{"compound": "Co₉LaSi₄", "space_group": "I4/mcm", "method": "r²SCAN", "rigidity modulus [GPa]": 78, "Young's modulus [GPa]": 206}